ordered Zr0.5Ti0.5AuGe2 (P4mm) by r²SCAN → states at Fermi level with spin-orbit coupling 0.41 per eV per atom
CaLa2B10O19 (C2) by GW (G0W0@r2SCAN) → calculated band gap 9.13 eV; vs observed: band gap = 8.3 eV
HoAuSn (P63mc), 119Sn Mössbauer spectrum by r²SCAN → isomer shift against CaSnO3 or SnO2 (Sn) 1.67 mm/s, quadrupole splitting (Sn) -0.72 mm/s, field gradient Vzz (Sn) 8.63 ×10²¹ V/m², field gradient's asymmetry (Sn) 0.00
Y3Zn4Sn4 intermetallic (Immm) by r²SCAN → permittivity at 633 nm (ε1) 2.6, permittivity at 633 nm (ε2) 22
W2NI8 (P-1) by r2SCAN+U+rVV10 → magnetisation 0.031 T, spin polarisation at Fermi level 91 %
lanthanum gallium phosphide (La2GaP) (Cmcm) by r2SCAN+rVV10 → states at the Fermi level per eV per atom of its element (La 5d) 0.77, states at the Fermi level per eV per atom of its element (La 4f) 0.050, states at the Fermi level per eV per atom of its element (Ga 4s) 0.008, states at the Fermi level per eV per atom of its element (Ga 4p) 0.45, states at the Fermi level per eV per atom of its element (P 3p) 0.081
C3H9Cl3GaOP (Cc) by r2SCAN+rVV10 → elastic constant (C44) 5.9 GPa, elastic constant (C55) 10.7 GPa, elastic constant (C66) 2.7 GPa, elastic constant (C15) -4.0 GPa, elastic constant (C25) 2.2 GPa, elastic constant (C35) -4.6 GPa
MgNi6In8 intermetallic (R-3) by r²SCAN → mean Bader basin volume (Mg) 6.0 Å³, mean Bader basin volume (Ni) 15.7 Å³, mean Bader basin volume (In) 20.2 Å³
Pd4In3Ga4 intermetallic (Immm) by r²SCAN → mean Bader charge (Pd) -0.77 e, mean Bader charge (In) 0.57 e, mean Bader charge (Ga) 0.34 e
Nb2Co2InSb (I-42d) by r²SCAN → mean electron mass 1.40 m_e
lutetium iridium oxide (Lu3IrO7) (P2_1/m) by r²SCAN → electron density of states mass 8.3 m_e, effective density of conduction states at 300 K 6e+20 per cm³, distance to the next conduction band of its spin 0.00 eV, hole mass 4.4 m_e, hole density of states mass 7.7 m_e, effective density of valence states at 300 K 5.3e+20 per cm³
Gd2Fe3Si5 (P4/mnc) by r²SCAN → field gradient Vzz (Gd) 8.24 ×10²¹ V/m², field gradient's asymmetry (Gd) 0.35, quadrupole coupling size (Gd) 253 MHz, highest NQR line (Gd) 129 MHz